C substituting for N in V3AsN [Cmcm] (1 in 6) was studied in GGA-PBEsol, where its DOS near EF (about ±0.4 eV) equals 0.891 states/eV per atom.